Calculated properties

At the HSE06 + Boltzmann transport with a constant mean free path level, Nb5Pd4As4 (I4/m) (r2SCAN-relaxed structure) (remark: not checked against measurements) shows a transverse orbital magnetoresistance Δρ/ρ (averaged over three axes, with field times mean free path at 100 T nm) of 2.1 %, a transverse orbital magnetoresistance Δρ/ρ (averaged over three axes, with field times mean free path at 1000 T nm) of 63 %, a longitudinal orbital magnetoresistance Δρ/ρ (averaged over three axes, with field times mean free path at 100 T nm) of 0.88 % and a longitudinal orbital magnetoresistance Δρ/ρ (averaged over three axes, with field times mean free path at 1000 T nm) of 20 %.
At the HSE06 on r2SCAN geometries level, an O atom (neighbours Zn at 2.02 Å (which has 4 O), In at 2.21 Å (5 O), In at 2.21 Å (4 O), In at 2.23 Å (6 O); 3.27 Å from the defect) at an O vacancy (charge +1; the missing O was bonded to 2 In and 2 Zn; nearest metals Zn at 2.0 Å, In at 2.0 Å, In at 2.4 Å, Zn at 2.8 Å and In at 3.4 Å) in amorphous InGaZnO_x (In/Ga/Zn molar ratio 2/1/3) (remark: not checked against measurements; a learned potential made the glass; it may ionize in a larger cell; this form is never the stable one in HSE06) shows an isotropic ¹⁷O hyperfine coupling of -110 MHz, a principal ¹⁷O hyperfine value (smallest in size) of -99.0 MHz, a principal ¹⁷O hyperfine value (middle in size) of -99.0 MHz and a principal ¹⁷O hyperfine value (largest in size) of -132 MHz.
At the scalar-relativistic ωB97M-V level, a single gas-phase pair of neutral Mg and Te atoms (lowest-energy electronic solution found, vs. two non-interacting atoms) (remark: not checked against measurements; the basis may hold a barely bound electron too tightly) shows an interaction energy (0.4 Å apart) of 2234.2 eV.
At the PBE0-D3(BJ)//ωB97X-D3(BJ) level, the gas-phase ion-pair formation e⁻ + RhCp(CO)2 → Rh(CO)2⁺ + Cp⁻ + e⁻ (remark: not checked against measurements; a ground state's spin is unsure) shows a thermochemical threshold energy at 0 K of 9.82 eV.
According to r2SCAN+rVV10, Mg:HfO2 in the antipolar Pbca phase, 3.12 cation% Mg, with compensating V_O on 1.56% of O sites (-1% biaxial strain relative to the polar phase's (111) plane, lowest-energy orientation for this phase, one Hf31MgO63 SQS cell) has a mean Bader charge of Mg of 1.77 e, a mean Bader charge of Hf of 2.73 e and a mean Bader charge of O of -1.37 e.
According to r2SCAN meta-GGA, interstitial indium (In_i) diffusion in WSi2 (I4/mmm) has a magnetic moment of In (in the lowest state) of 0.0 μB, a relaxation volume (in the lowest state) of 27.9 Å³, a shortest In-Si distance (in the lowest state) of 2.58 Å and a shortest In-W distance (in the lowest state) of 2.69 Å.
According to unimolecular rate theory on ωB97M(2)//PBE0-D3(BJ), gaseous Al(MeCp)I2 (10 Pa in 100 Pa of N2) (remark: the same calculation in ωB97M-V missed its lab check on main-group rates) has a log10 of an upper bound on the total one-step unimolecular decomposition rate in s⁻¹ (100 °C) of -17.5, a log10 of an upper bound on the total one-step unimolecular decomposition rate in s⁻¹ (200 °C) of -11.1, a log10 of an upper bound on the total one-step unimolecular decomposition rate in s⁻¹ (300 °C) of -6.9, a log10 of an upper bound on the total one-step unimolecular decomposition rate in s⁻¹ (400 °C) of -4.0 and a temperature at which an upper bound on the total one-step unimolecular decomposition rate reaches 0.01 s⁻¹ of 485 °C.
At the r2SCAN+rVV10 level, the reaction Cl* + H* → HCl(g) (recombinative desorption) at the two atoms of one dimer (Ge-Cl and Ge-H) on otherwise clean Si(001)-2×1, with its top three layers of Ge (slab model with a 2.36 nm² lateral cell) (remark: not checked against measurements) shows a reaction energy (to the separated products) of 1.88 eV, a reaction energy (to the adsorbed products, before desorption) of 1.88 eV and a desorption energy of the gaseous product of 0.00 eV.
According to B2GP-PLYP-D3(BJ)//ωB97X-D3(BJ), the gas-phase dissociative electron attachment e⁻ + AlHF2 → AlHF⁻ + F (remark: not checked against measurements) has a thermochemical threshold energy at 0 K of 5.54 eV.
According to scalar-relativistic CCSD(T), a single gas-phase pair of neutral Mo and Tl atoms (lowest-energy electronic solution found, vs. two non-interacting atoms) (remark: not checked against measurements; lacks spin-orbit coupling, which matters here) has an interaction energy (1.1 Å apart) of 184.0 eV, an interaction energy (1.2 Å apart) of 122.1 eV, an interaction energy (1.3 Å apart) of 82.49 eV, an interaction energy (1.4 Å apart) of 56.31 eV, an interaction energy (1.5 Å apart) of 38.22 eV and an interaction energy (1.6 Å apart) of 25.61 eV.
According to RPBE//rev-vdW-DF2, IrH(CO)2* dissociation into IrH(CO)* and CO* on Ir(111) (remark: this method puts whole depositions too far uphill) has a reaction energy (each species adsorbed separately) of -0.06 eV.
At the ωB97X-D3(BJ) level, gaseous ZrFCl⁻ (doublet, anion of: chlorofluorozirconium) (remark: a ground state's spin is unsure) shows a harmonic wavenumber (mode 1 of 3 in ascending order) of 11 cm-1, a harmonic wavenumber (mode 2 of 3 in ascending order) of 318 cm-1 and a harmonic wavenumber (mode 3 of 3 in ascending order) of 559 cm-1.